First-principles data

bare Ru(0001) vs. methylated amorphous SiO2 standing in for SiOCH, σ(Si-CH3) = 2.8 nm⁻², σ(OH) = 1.4 nm⁻², initial uptake of bis(cyclopentadienyl)ruthenium after the inhibitor acetic acid (100 Pa; a full layer wherever it stays), precursor partial pressure 10 Pa; transition-state theory on r²SCAN+rVV10 (no better than guessing on published processes) (remark: this method missed its lab check on sticking probabilities; first steps on ideal surfaces, not a film's selectivity; one patch of a glass that a learned potential made; the slab may have a lower form; this approach missed its lab check on selectivity; uptake on Ru(0001) may be too low); log10 of the ratio of the uptake rate on Ru(0001) to that on SiOCH at 150 °C: -40.8; log10 of the ratio of the uptake rate on Ru(0001) to that on SiOCH at 250 °C: -34.0; log10 of the ratio of the uptake rate on Ru(0001) to that on SiOCH at 350 °C: -29.2